First-principles data

With RPBE on r2SCAN+rVV10 geometries, we obtain for isolated Ti atom on substrate-free 1T-PtS₂ single layer with a cross-layer S vacancy pair on nearest-neighbour top and bottom sites (remark: the same calculation in r2SCAN+rVV10 missed its lab check; the empty opening is metastable; a lower state that displaces an atom of the sheet isn't counted) a binding energy at the most stable site, relative to the free atom (positive = bound) of 5.42 eV. With harmonic transition-state theory on optB88-vdW//rev-vdW-DF2, we obtain for the reaction Rh(acac)(cod)* → Rh(cyclo[CH2CH2CHCHCH2CHCHCH])(acac)* + H* on Rh(111) precovered with 10.2 H per nm² (1.57 nm² cell, acac: acetylacetonate, cod: 1,5-cyclooctadiene) (remark: the same calculation in rev-vdW-DF2 missed its lab check on clean surfaces' barriers; may be too fast, as any rise to the separated fragments isn't counted) a decadic logarithm of the forward rate coefficient in s⁻¹ at 200 °C of 3.2, a decadic logarithm of the forward rate coefficient in s⁻¹ at 300 °C of 4.8 and a decadic logarithm of the forward rate coefficient in s⁻¹ at 400 °C of 6.0. With hybrid DFT (HSE06), we obtain for interstitial N in HfZrO4 (Pc) (an ordered alloy, in its lowest form at each charge) (remark: not checked against measurements) a lowest diagonal component of the elastic dipole tensor in its principal axes, for charge state -1 and a Fermi level at the valence band edge (positive if it swells the crystal) of 3.4 eV, an elastic dipole tensor, middle principal component, q = -1, EF at VBM, positive if the defect expands the lattice of 5.1 eV and a maximum principal elastic dipole, charge -1, EF − E_VBM = 0 (positive for expansion) of 11.9 eV. With DFT (r2SCAN), we obtain for a free-standing 1.78 nm thick (11-20) film of molybdenum monophosphide (P-6m2, no. 187) (11 atomic layers) (remark: not checked against measurements; magnetic here, unlike the bulk, perhaps spuriously) an energy per atom relative to the bulk crystal at 0 K of 0.260 eV per atom and an effective surface energy γ_eff at 0 K (excess energy per nominal area) of 2.57 J m⁻².